formula & system & theory & remark & E$_B$(Zn 2p) − ⟨E$_B$(Zn 2p, defect-free film)⟩ [eV] \\
\hline
amorphous InGaZnO4 & Zn atom (neighbours O at 1.89, 2.01 and 2.10 Å; H at 1.66 Å; nearest metal Ga at 3.02 Å; 1.66 Å from the defect) at an O vacancy holding one H (charge -1; as H on metal; the missing O was bonded to 1 Ga and 2 Zn; nearest metals Ga at 1.8 Å, Zn at 2.1 Å, In at 2.5 Å, Zn at 3.0 Å and Zn at 3.4 Å) & HSE06 ΔSCF on r2SCAN geometries & not checked against measurements; a learned potential made the glass; metals trap two of the electrons, and in HSE06 such forms are almost never as stable as charge +1; includes a lasting rearrangement of the glass; without the cell's charged background, about 0.2 eV higher per unit of positive charge & 0.52 \\